Compound; Symmetry; Method; Cell volume per atom [A^3/atom]
AlZn2CsTe4; P2/c, #13; HSEsol; 38